DFT results

Q: What does PET-MAD-S 1.6 (machine-learned potential) give for BeCdSn2P4 (space group I-4)?
A: The mean atomic volume is 22.6 Å^3/atom.

Q: What does DFT (PBE) give for Cd₂MgZnS₃Te (space group Pm)?
A: The mean atomic volume is 26.2 Å^3/atom.